{"compound": "CdZn2O3", "space_group": "No. 36", "method": "DFT-HSE06", "calculated minimum vertical gap between the valence and conduction bands [eV]": 1.86}
{"compound": "LaAg(CO3)2", "space_group": "Pmc21", "method": "DFT-HSE06", "calculated minimum vertical gap between the valence and conduction bands [eV]": 4.26, "ρ [g cm⁻³]": 4.83}
{"compound": "LiCrTiO4", "space_group": "No. 95", "method": "DFT-HSE06", "calculated minimum vertical gap between the valence and conduction bands [eV]": 3.87}
{"compound": "Tl2ZrS3", "space_group": "No. 11", "method": "DFT-HSE06", "calculated minimum vertical gap between the valence and conduction bands [eV]": 1.42, "calculated fundamental gap including spin–orbit effects [eV]": 1.40}